First-principles data

A surface Ni atom (bonded to 4 Si, and to Cl and Mo of the adsorbate; 0.4 Å above the adsorbate-free surface's top heavy atom) beside intact adsorbed MoO2Cl2 on bare NiSi(010), in the setting Pnma, whose b is the shortest axis (coverage 0.89 per nm²) was studied in RPBE ΔSCF on r2SCAN+rVV10 geometries (remark: its lab check passed, but had no case like this; the thin slab distorts; the surface is metastable, as it has a lower form), where its Ni 2p3/2 CLS relative to the substrate component equals -0.81 eV.